First-principles data

With AM05, we obtain for a neutral zinc-site vacancy (site 4 of 4) in Zn₈CuHf₃ (Cm) (36-atom cell) a density of states within about 0.4 eV of the Fermi energy of 0.603 states/eV per atom.